Computed values

LDA gives the Zn_Al defect in orthorhombic In2AlBP4 (Amm2) (1-in-4 replacement) (remark: doubtful: it includes the strain energy of another functional's geometry) a substitution energy of 1.36 eV. r2SCAN+SOC gives the N_P defect in tetragonal InGa3P2As2 (P-4m2) (1-in-8 replacement) a substitution energy of 1.46 eV. r2SCAN+D4 gives the In_Si defect in monoclinic SiS2 (P2_1/c) (1-in-12 replacement) (remark: doubtful: it includes the strain energy of another functional's geometry) a substitution energy of 2.01 eV. r²SCAN predicts that the Ti_W defect in wolframite-type MgWO4 (1-in-8 replacement) (remark: doubtful: two programs disagree under PBEsol) has a substitution energy of 2.19 eV. HSE predicts that the Cd_Ga defect in trigonal Sc3NiGa2Al3 (P31m) (1-in-6 replacement) (remark: doubtful: it includes the strain energy of another functional's geometry) has a substitution energy of 1.43 eV. HSE06+D3(BJ) predicts that Br substituting for Cl (site 1 of 2) in Bi2STeCl2 (P3m1) (1 in 8) (remark: doubtful: it includes the strain energy of another functional's geometry) has a substitution energy of 0.12 eV. GGA-PBEsol predicts that the Bi_Si defect (site 2 of 3) in trigonal VSiC2 (P3m1) (1-in-12 replacement) has a substitution energy of 3.69 eV. AM05 gives Pb substituting for Ge (site 3 of 3) in CaGeO3 wollastonite (P-1) (1 in 6) (remark: doubtful: it includes the strain energy of another functional's geometry) a substitution energy of 3.42 eV. LDA predicts that the As_Se defect (site 1 of 3) in orthorhombic W2SSe3 (Pmm2) (1-in-12 replacement) (remark: doubtful: it includes the strain energy of another functional's geometry) has a substitution energy of 1.64 eV. PET-MAD-S 1.6 (machine-learned potential) gives the Se_C defect in trigonal CV2 (P-3m1) (1-in-9 replacement) a substitution energy of 3.45 eV. GGA-PBEsol gives Sr substituting for Yb in MgYbGa4 (P-6m2) (1 in 6) a substitution energy of 0.59 eV. LDA predicts that the Ge_Si defect in hexagonal YCuSi (P6_3/mmc) (1-in-8 replacement) (remark: doubtful: it includes the strain energy of another functional's geometry) has a substitution energy of -0.06 eV. PET-OMat-S (machine-learned potential) predicts that the Li_V defect (12-fold site) in tetragonal V3B2 (P4/mbm) (1-in-18 replacement) has a substitution energy of 1.80 eV. GGA-PBEsol predicts that V substituting for Ti (site 3 of 3) in TiWCN (P3) (1 in 9) has a substitution energy of 0.54 eV. LDA predicts that the Au_Mg defect (10-fold site) in tetragonal BaMg8Al4 (I4/mmm) (1-in-32 replacement) (remark: doubtful: it includes the strain energy of another functional's geometry) has a substitution energy of -1.25 eV. GGA-PBEsol predicts that Ti substituting for Hf in HfNi2Si2 (P4/nmm) (1 in 8) has a substitution energy of 0.67 eV.